{"compound": "V3AsN", "space_group": "#63", "method": "PBE", "cell volume per atom [Å³/atom]": 12.0}
{"compound": "RbAlSO5H2", "space_group": "#40", "method": "r2SCAN", "cell volume per atom [Å³/atom]": 12.4}
{"compound": "K2CN2", "space_group": "#4", "method": "r2SCAN", "cell volume per atom [Å³/atom]": 19.3}
{"compound": "W2Sr3O9", "space_group": "#15", "method": "r2SCAN", "cell volume per atom [Å³/atom]": 12.9}
{"compound": "Li2Ge4Te5", "space_group": "#164", "method": "r2SCAN+rVV10", "cell volume per atom [Å³/atom]": 25.2}
{"compound": "Ca3O4H2", "space_group": "#186", "method": "r2SCAN+rVV10", "cell volume per atom [Å³/atom]": 11.9}
{"compound": "Ti2BS", "space_group": "#194", "method": "r2SCAN", "cell volume per atom [Å³/atom]": 13.3}
{"compound": "NaBaAgZn", "space_group": "R3m", "method": "r2SCAN", "cell volume per atom [Å³/atom]": 30.4}